Computed values

Within rev-vdW-DF2//r²SCAN+rVV10, the etch step (*O)SiF3 + HCl(g) + NH3(g) → *OH + NH3(g) + SiClF3(g) (HCl breaking the last Si-O back bond, with NH3 as the proton's relay; once the site has reacted with 2 HF) on α-cristobalite SiO2(101) surface with 4.9 single silanols/nm² (computational cell spanning 1.63 nm² in the surface plane) (remark: r2SCAN+rVV10 missed its lab check on barriers; a better way to the gas may need less; a higher saddle may lie on the way; a proton is already shared or passed in the adsorbed state; the saddle covers only a later part of the step) is found to have an overall energy barrier (largest increase from any state to a subsequent one, including desorption) of 2.41 eV.
Within harmonic transition-state theory on optB88-vdW//rev-vdW-DF2, the reaction CCCHCHCHCO* → CHCHCHCC* + CO* on Ir(100) (remark: the same calculation in rev-vdW-DF2 missed its lab check on barriers) is found to have a 200 °C forward rate constant, log10(k/s⁻¹) of 10.2, a 300 °C forward rate constant, log10(k/s⁻¹) of 10.9, a 400 °C forward rate constant, log10(k/s⁻¹) of 11.4 and a 300 °C reverse rate constant per site at unit coverages, log10(k/s⁻¹) of 0.0.
An In atom (bonded to 6 O at 2.05 to 2.62 Å) in amorphous InGaO_x (In/Ga = 1/2) (non-defective cell, melt-quench realization 3) was studied in LAK on r²SCAN geometries (remark: such values missed their lab check, which had only other elements; a learned potential made the glass), where its C_Q (e²qQ/h) of ¹¹⁵In equals 397 MHz.
Within PBE0-D3(BJ), the gas-phase reaction Al(N(CH3)2)2(Me-amd) → AlH(N(CH3)2)(Me-amd) + CH3NCH2 (Me-amd: N,N'-dimethylacetamidinate) (remark: the same calculation in ωB97M-V missed its lab check on main-group barriers) is found to have an entropy of activation at 298 K and 1 bar for a single step of -7 J/(mol K).